Computed values

Within r2SCAN+rVV10, HfO₂ in the tetragonal P42/nmc phase (clamped to the polar phase's (101) plane at +3% biaxial strain, in its own lowest orientation) (remark: not checked against measurements; the tetragonal cell is distorted, and is tetragonal only on average) is found to have an ε∞ (mean) of 4.68. Within HSE06 hybrid DFT, tetragonal (P42/nmc) HfO2 with Sc on 12.5% of the cation sites and F on 6.25% of the anion sites (stress-free, one quasi-random Hf28Sc4O60F4 cell) (remark: not checked against measurements; the tetragonal cell is distorted, and is tetragonal only on average) is found to have an ε∞ (mean) of 4.27. monoclinic (P21/c) Hf0.5Zr0.5O2 with Y on 6.25% of the cation sites, Ge on 3.12% of the cation sites and compensating vacancies on 1.56% of the O sites (stress-free, one quasi-random Zr15Hf14Y2GeO63 cell) was studied in HSE06 hybrid DFT (remark: not checked against measurements), where its ε∞ (mean) equals 4.29. Within DFT-LDA, cation-codoped polar orthorhombic ZrO₂ containing Sc (12.5% of cation sites) and Ta (12.5% of cation sites) (stress-free, one quasi-random Zr24Sc4Ta4O64 cell) (remark: not checked against measurements) is found to have an ε∞ (mean) of 5.57. polar orthorhombic (Pca21) HfO2 with Zr on 25% of the cation sites, with the dopants filling adjacent cation planes in turn, normal to the polar phase's b axis (stress-free, Hf24Zr8O64 cell) was studied in GGA-PBEsol (remark: not checked against measurements), where its ε∞ (mean) equals 5.23. Within DFT-LDA, cation-codoped polar orthorhombic HfO₂ containing Y (12.5% of cation sites) and Ta (12.5% of cation sites) (stress-free, one quasi-random Hf24Y4Ta4O64 cell) (remark: not checked against measurements) is found to have an ε∞ (mean) of 5.22. Within GGA-PBEsol, Hf₀.₅Zr₀.₅O₂ with the monoclinic P21/c structure, Ni acceptors on 6.25% of the cation sublattice, O-site vacancies (3.12%) providing charge compensation (stress-free, one quasi-random Hf15Zr15Ni2O62 cell) (remark: not checked against measurements) is found to have an ε∞ (mean) of 5.18. Within DFT-LDA, cation-codoped polar orthorhombic HfO₂ containing Y (3.12% of cation sites) and Nb (3.12% of cation sites) (stress-free, one quasi-random Hf30YNbO64 cell) (remark: not checked against measurements) is found to have an ε∞ (mean) of 5.21.